DFT results

ωB97M-V/SMD//B3LYP-D4 predicts that the aqueous cleavage of the Ge-Ge bond of GeH2(GeH3)-GeH3 (a cluster model of germanium) by HF with HCl (with 3 extra waters treated explicitly, 1 mol L⁻¹ preassembled etchant, direct pathway involving no adduct) (remark: this method missed its lab check) has a free energy of the pre-reaction complex with respect to the isolated reactants at 25 °C of 30.2 kJ/mol, a free energy of activation (ΔG‡) measured from the separate reactants for Ge-Ge bond rupture accompanied by Ge-F bond formation and 2 hydrogen transfers at 25 °C of 162.7 kJ/mol and a relative Gibbs energy of the post-reaction complex (25 °C, separated reactants as zero) of 27.0 kJ/mol.
ωB97M-V/C-PCM//B3LYP-D4 predicts that Si–N bond cleavage in the silicon nitride cluster model Si(OH)3-N(SiH3)2 by F⁻ with NH4⁺ in aqueous solution (extra explicit H2O: 3, etchant: 1 mol/L, preassociated, mechanism: associative) (remark: this method missed its lab check) has a free energy of the pre-reaction complex with respect to the isolated reactants at 25 °C of 10.0 kJ/mol, a ΔG_TS1 relative to the sum of the isolated reactants (Si–F bond making, T = 25 °C) of 42.4 kJ/mol, a relative free energy ΔG of the adduct IM1 at 25 °C (separated reactants taken as zero) of 14.7 kJ/mol, a free energy of the hydrogen-transfer transition state TS2 with respect to the isolated reactants at 25 °C of 53.8 kJ/mol, a Gibbs energy ΔG of the 2nd intermediate (addition complex) relative to the infinitely separated reactants at 25 °C of 34.0 kJ/mol and a ΔG(isolated reactants → TS3) at 25 °C with Si-N bond breaking and H transfer in TS3 of 38.3 kJ/mol.
LC-ωPBE-D3(BJ)/SMD//B3LYP-D4 gives F⁻-promoted Ge–Si bond hydrolysis of the SiGe cluster model GeH2(SiH3)-SiH3 in water (adduct-free direct pathway, 1 M etchant, 3 added explicit waters) (remark: this method missed its lab check) a free energy of the pre-reaction complex with respect to the isolated reactants at 25 °C of 18.9 kJ/mol, a Gibbs energy with respect to the infinitely separated reactants of the intermediate with the bond cleaved and a new group attached to the centre at 25 °C of 181.7 kJ/mol and a relative Gibbs energy of the post-reaction complex (25 °C, separated reactants as zero) of 42.8 kJ/mol.
ωB97M-V/SMD//B3LYP-D4 predicts that the Ge wet-etch step modeled by Ge-Ge cleavage of the GeHF2-GeH3 cluster with HF in water (associative attack at 1 molar etchant, with 3 more water molecules included explicitly) (remark: this method missed its lab check) has a free energy of the pre-reaction complex with respect to the isolated reactants at 25 °C of 29.8 kJ/mol, a relative free energy ΔG of the adduct IM1 at 25 °C (separated reactants taken as zero) of 25.0 kJ/mol, a relative Gibbs energy ΔG of INT2 (bond cleaved, incoming group bound to the central atom, 25 °C, separated reactants as zero) of 158.8 kJ/mol and a relative Gibbs energy of the post-reaction complex (25 °C, separated reactants as zero) of 20.7 kJ/mol.
ωB97M-V/C-PCM//B3LYP-D4 gives the aqueous cleavage of the Si-O bond of Si(OSiH3)(OH)2-OH (a cluster model of SiO2) by H3PO4 (3 further explicit waters, etchant at 1 mol/L, associative path) (remark: this method missed its lab check) a free energy of the pre-reaction complex with respect to the isolated reactants at 25 °C of 9.9 kJ/mol, a ΔG at 25 °C from the separated reactants to the first transition state (Si–O bond formation with hydrogen transfer) of 49.6 kJ/mol, a Gibbs free energy change for forming the intermediate adduct from the separated reactants at 25 °C of 48.3 kJ/mol, a relative free energy of TS2 at 25 °C (Si-O cleavage, separated reactants taken as zero) of 49.5 kJ/mol and a relative Gibbs energy of the post-reaction complex (25 °C, separated reactants as zero) of 4.9 kJ/mol.
r2SCAN-D4/SMD//B3LYP-D4 predicts that the aqueous Si(OH)3-N(CH3)2 + HF + H3O⁺ reaction (Si–N cleavage, SiCN cluster model) (extra explicit H2O: 3, etchant: 1 mol/L, preassociated, mechanism: associative) (remark: this method missed its lab check) has a free energy of the pre-reaction complex with respect to the isolated reactants at 25 °C of -44.9 kJ/mol, a ΔG at 25 °C from the separated reactants to the first transition state (Si–F bond formation with hydrogen transfer) of -23.1 kJ/mol, a Gibbs free energy change for forming the intermediate adduct from the separated reactants at 25 °C of -70.9 kJ/mol, a G(TS2) − G(separated reactants) for Si–N bond breaking with H transfer at 25 °C of -40.0 kJ/mol and a relative Gibbs energy of the post-reaction complex (25 °C, separated reactants as zero) of -130.4 kJ/mol.
ωB97M-V/C-PCM//B3LYP-D4 gives Si-Si bond cleavage in Si(SiH3)(OH)2-SiH3 (a cluster model of silicon) by HF in aqueous solution (associative attack at 1 molar etchant, with 3 more water molecules included explicitly) (remark: this method missed its lab check) a free energy of the pre-reaction complex with respect to the isolated reactants at 25 °C of 20.6 kJ/mol, a Gibbs free energy of the first transition state (Si-F bond formation and 2 H transfers) relative to the separated reactants at 25 °C of 65.3 kJ/mol, a Gibbs free energy change for forming the intermediate adduct from the separated reactants at 25 °C of 43.3 kJ/mol, a ΔG(TS2) vs. separated reactants (Si–Si cleavage, 2 H transfers, 25 °C) of 81.0 kJ/mol and a relative Gibbs energy of the post-reaction complex (25 °C, separated reactants as zero) of -116.4 kJ/mol.
r2SCAN-D4/SMD//B3LYP-D4 predicts that the aqueous cleavage of the Ge-F bond of [GeF5-F]²⁻ by OH⁻ (extra explicit H2O: 3, etchant: 1 mol/L, mechanism: dissociative) (remark: this method missed its lab check; continuum solvation is poor at so high a charge) has a free energy of the pre-reaction complex with respect to the isolated reactants at 25 °C of 25.4 kJ/mol, a ΔG of INT relative to isolated reactants at 25 °C (bond broken, vacated site empty) of 128.7 kJ/mol and a relative Gibbs energy of the post-reaction complex (25 °C, separated reactants as zero) of -5.3 kJ/mol.